Calculated properties

HSE06 run on Ru2Co5Ni (I4/mmm) (remark: doubtful: the cell isn't fully relaxed) finished: formation energy = -0.04 eV/atom